Mg2Pd3O8 (C2/m) / r2SCAN / Pd 4d PDOS per atom integrated over occupied states 7.8 / occupied Pd 4d band centre relative to the VBM -4.01 eV / O 2p PDOS per atom integrated over occupied states 5.0 / occupied O 2p band centre relative to the VBM -3.33 eV
AlSbO4 (Cmmm) / r2SCAN / conduction-band effective mass along a 0.28 m₀ / electron effective mass along the c axis 0.30 m₀ / electron effective mass me* along the b direction 0.42 m₀